Simulation summary

[r2SCAN] Mg6TeS4Se [Cm] (remark: doubtful): hole mass (harmonic mean over directions) = 0.944 m_e